Y2Pd2Cu [Immm] was studied in r²SCAN, where its field gradient Vzz (Cu) equals 6.01 ×10²¹ V/m², its field gradient's asymmetry (Cu) equals 0.50, its quadrupole coupling size (Cu) equals 31.9 MHz and its highest NQR line (Cu) equals 16.6 MHz.

Within r²SCAN+rVV10, Bi₃MnSe₆ [R3, no. 146] is found to have a field gradient Vzz (Mn) of 0.04 ×10²¹ V/m².

BaIn₂Ga₂ [I4/mmm, no. 139] was studied in r²SCAN, where its field gradient Vzz (Ba) equals 4.23 ×10²¹ V/m², its field gradient's asymmetry (Ba) equals 0.00, its quadrupole coupling size (Ba) equals 24.1 MHz, its highest NQR line (Ba) equals 12.1 MHz, its field gradient Vzz (In) equals -9.97 ×10²¹ V/m² and its field gradient's asymmetry (In) equals 0.00.

Within r²SCAN, RbEuZrF7 [Cmcm] is found to have a field gradient Vzz (Rb) of -4.82 ×10²¹ V/m², a field gradient's asymmetry (Rb) of 0.44, a quadrupole coupling size (Rb) of 15.6 MHz, a highest NQR line (Rb) of 8.02 MHz, a field gradient Vzz (Eu) of 10.8 ×10²¹ V/m² and a field gradient's asymmetry (Eu) of 0.77.